Computed values

When the (10-10) surface of ReB2-type WB$_2$ (space group #194) is calculated with r2SCAN, the work function is 4.35 eV.

We ran HSE06 with spin-orbit coupling on Cd$_3$Pb$_2$O$_7$ (space group #36) and found that its excess of the least direct gap over the band gap by HSE06 with spin-orbit coupling is 0.00 eV and its narrowing of HSE06's band gap by spin-orbit coupling is -0.01 eV.

When the (11-20) surface of Al$_4$ScN$_5$ (space group #160) is calculated with r2SCAN, the surface energy is 1.94 J/m2.

We ran r2SCAN on BiIn (space group #123) and found that its net magnetic moment is 0.00 μB/atom.